First-principles data

formula	symmetry	theory	remark	result
HfNi4Sn	F-43m	DFT-r2SCAN	-	G 78.3 GPa; Young's modulus E 206 GPa; ν 0.32; mass per unit volume 11 g cm⁻³; K 188 GPa; universal anisotropy 0.20
TiMoN	P4/nmm, tetragonal	DFT-r2SCAN	-	volume-normalised absorption cross-section of a small spherical particle in water over 400–700 nm 13 μm²/μm³; volume-normalised absorption cross-section of a small spherical particle in water over 700–1350 nm 4.6 μm²/μm³
Ti6NbBi	Amm2, orthorhombic	DFT-r2SCAN	-	Bader volume averaged over Ti sites 15.1 Å3; Bader volume averaged over Nb sites 25.1 Å3; Bader volume averaged over Bi sites 30.0 Å3
Co2Se	Cmcm, orthorhombic	r²SCAN+rVV10	-	Re ε_r at 633 nm wavelength -2.4; ε_2 at 633 nm 20
GaTiTaO6	P42nm, tetragonal	DFT-r2SCAN	-	EFG tensor eigenvalue V_zz for Ga -1.43 ×10²¹ V/m²; asymmetry parameter η of the Ga EFG tensor 0.56; absolute value of eQV_zz/h at the gallium nucleus 5.92 MHz; position of the highest-frequency peak in the gallium NQR spectrum 3.11 MHz; EFG tensor eigenvalue V_zz for Ti 1.79 ×10²¹ V/m²; asymmetry parameter η of the Ti EFG tensor 0.61
Sc6Ga2CN	Fm-3m, cubic	DFT-r2SCAN	metallic, and in good metals electrons carry most of the heat	B/G 1.20; longitudinal wave speed c_L 7.55 km s⁻¹; transverse sound velocity 4.75 km s⁻¹; average acoustic velocity 5.23 km s⁻¹; T_D 603 K; κ_ph,min 1.4 W m⁻¹ K⁻¹
MnZnGa2	P4/mmm, tetragonal	DFT-r2SCAN	-	3d orbital population per Mn atom (occupied states) 5.7; centroid of the occupied Mn 3d PDOS (E_F = 0) -3.04 eV; 3d orbital population per Zn atom (occupied states) 9.9; centroid of the occupied Zn 3d PDOS (E_F = 0) -8.09 eV; 4s orbital population per Ga atom (occupied states) 1.2; centroid of the occupied Ga 4s PDOS (E_F = 0) -7.04 eV
Ni15Cu4Zn	P4/mmm	DFT-r2SCAN	-	mean net atomic charge of Ni from Bader analysis -0.03 e; mean net atomic charge of Cu from Bader analysis 0.05 e; mean net atomic charge of Zn from Bader analysis 0.32 e